At the r2SCAN level, BaCdO2 [Cmcm] shows a calculated density of 5.78 g/cm^3, a formation energy with respect to competing phases of 144 meV atom⁻¹ and a cohesive energy of the solid of 4.11 eV atom⁻¹. According to r2SCAN, hexagonal Dy3CuSnSe7 [P63] has a calculated density of 6.97 g/cm^3 and a formation energy with respect to competing phases of 32 meV atom⁻¹. As measured, it has a density of 7.1505 g/cm³ (hexagonal, calculated from lattice parameters). According to r2SCAN+rVV10, rhombohedral Hg<sub>11</sub>Sr<sub>3</sub>Te<sub>2</sub> [#166] has a calculated density of 10.07 g/cm^3, a formation energy with respect to competing phases of 32 meV atom⁻¹, a cohesive energy of the solid of 1.80 eV atom⁻¹ and a total DOS at the Fermi energy of 0.25 per eV per atom. According to r2SCAN, triclinic BiLi<sub>5</sub>O<sub>5</sub> [#2] has a calculated density of 4.66 g/cm^3 and a cohesive energy of the solid of 3.99 eV atom⁻¹. At the r2SCAN+D4 level, tetragonal F<sub>2</sub>GeS [#119] shows a calculated density of 3.42 g/cm^3 and a formation energy with respect to competing phases of 65 meV atom⁻¹. At the PBEsol level, tetragonal Ca<sub>2</sub>CuLiSb<sub>4</sub> [#115] shows a calculated density of 5.66 g/cm^3 and a total DOS at the Fermi energy of 0.43 per eV per atom. According to r2SCAN, orthorhombic GaVZr [#63] has a calculated density of 6.98 g/cm^3, a formation energy with respect to competing phases of 70 meV atom⁻¹, a cohesive energy of the solid of 4.81 eV atom⁻¹ and a total DOS at the Fermi energy of 0.78 per eV per atom. At the r2SCAN+rVV10 level, trigonal CsO<sub>8</sub>ScW<sub>2</sub> [#164] shows a calculated density of 4.81 g/cm^3 and a cohesive energy of the solid of 6.42 eV atom⁻¹.